DFT results

crystal  symmetry  case  functional  result  lab value
ZrO2  P42/nmc  (100) surface, 3.6 Å film  revTPSS  E<sub>vac</sub> − E<sub>CBM</sub> 2.42 eV  ZrO2 (phase not stated): electron affinity = 2.5 eV
tetragonal Ba<sub>2</sub>Pb<sub>2</sub>ZrNb<sub>3</sub>O<sub>12</sub>  I4mm, No. 107  -  GGA-PBEsol  volume 13.6 Å3/atom  -